Crystal  Symmetry  Theory  Theoretical min. direct gap [eV]
CsRbLa2O4  P-6m2  revM11  9.714
ordered In₀.₅Ga₀.₅S  Pmn2₁, no. 31  r2SCAN0  3.677